First-principles data

Q: What does r2SCAN give for W at the Σ13(431)[-111] symmetric tilt GB in bcc Mo (0.99 solute atoms/nm²) (remark: this method missed its lab check; the solute's site lies off the boundary plane)?
A: The E<sub>seg</sub> at the most stable site (reference: most stable site in bulk Mo, negative = bound) is 0.02 eV.